Simulation summary

According to HSE06, ordered InSb0.25As0.75 [P-43m] has a calculated band gap of 0.00 eV.

At the PET-OMat-S (machine-learned potential) level, β-Ge3N4 [P63/m] (started as P63) shows a relative total energy (P63/m phase taken as zero) of 0.00 meV/atom.